Simulation summary

1. čejkaite (Na4UO2(CO3)3) [Cc]: DFT-r2SCAN elastic constant (C44) 11.1 GPa, elastic constant (C55) 13.6 GPa, elastic constant (C66) 32.8 GPa, elastic constant (C15) -3.6 GPa, elastic constant (C25) -4.0 GPa, elastic constant (C35) -6.1 GPa
2. SrMoF7 [P21]: r2SCAN+U and HSE06 elastic constant (C46) -4.6 GPa